{"compound": "NiCuP2", "space_group": "P-3m1", "method": "PBEsol", "Debye temperature from elastic constants [K]": 389.4}
{"compound": "PbAgO2", "space_group": "P4/mmm", "method": "MACE-MPA-0 (machine-learned potential)", "atomic volume [Å³ per atom]": 16}
{"compound": "GaAl4N5", "space_group": "Imm2", "system": "-0.5% uniaxial deformation along [100]", "method": "r2SCAN", "remark": "without LO-TO splitting", "highest-frequency Γ mode without LO–TO splitting [cm-1]": 804}
{"compound": "BeIn2SiN4", "space_group": "I-42m", "method": "PET-OMAD-S (machine-learned potential)", "atomic volume [Å³ per atom]": 12}
{"compound": "TiNbFe", "space_group": "Imma", "method": "HISS", "lowest ω_opt(Γ) (< 0 if imaginary) [cm-1]": 44.01}
{"compound": "MgCdHgZnTe4", "space_group": "Pm", "method": "HSE06", "remark": "without LO-TO splitting", "highest-frequency Γ mode without LO–TO splitting [cm-1]": 249}
{"compound": "Cu2TeS", "space_group": "Cmc21", "system": "using the Ag2TeS cell parameters", "method": "r2SCAN", "remark": "doubtful: a control may not isolate what it is meant to, or may not be quite as described", "lowest ω_opt(Γ) (< 0 if imaginary) [cm-1]": -77.89}
{"compound": "Hf2Ru6C", "space_group": "Fm-3m", "method": "MACE-MPA-0 (machine-learned potential)", "atomic volume [Å³ per atom]": 14}
{"compound": "ZrSn2S4Se2", "space_group": "Cm", "system": "-0.75% biaxial strain in the (010) plane", "method": "r²SCAN+D3(BJ)", "remark": "without LO-TO splitting", "highest-frequency Γ mode without LO–TO splitting [cm-1]": 332}
{"compound": "RhNi3Al4", "space_group": "Im-3m", "method": "r2SCAN", "mass per unit volume [g cm⁻³]": 6.576, "average distance from each atom to its closest neighbor [Å]": 2.513, "lattice parameter a [Å]": 5.803, "avg. NN distance at the Rh site (8 neighbors) [Å]": 2.513}
{"compound": "AgSr2LaSe4", "space_group": "P2/m", "method": "PBEsol", "bulk modulus [GPa]": 52}
{"compound": "In3Ga", "space_group": "Pm-3m", "system": "using the Mg3Ga cell parameters", "method": "r2SCAN", "density of states within about 0.2 eV of the Fermi energy [states/eV per atom]": 0.430, "average electron speed at the Fermi level [10⁵ m/s]": 12.02}